According to HSE06 on r2SCAN geometries, an O atom (bonded to 2 In and 2 Ga at 1.85 to 2.45 Å) in melt-quenched amorphous InGaZnO$_{4}$ (quench rate 3 K/ps) (undefected host, quenched structure no. 1) (remark: such values missed their lab check; a learned potential made the glass) has a quadrupole coupling C_Q of ¹⁷O of 3.67 MHz.